{"formula": "aqueous [Hg(NH2OH)2(H2O)3]²⁺ ion", "case": "distorted square pyramidal, singlet, ligand bound by 2 amine N, protonated at O on N ×2; ligand, in any protonation state: hydroxylamine", "xc": "ωB97M-V/SMD//B3LYP-D4 with no outer waters", "Wiberg index of the mercury–amine nitrogen bond": 0.37, "maximum Hg–OH₂ Wiberg bond index": 0.04}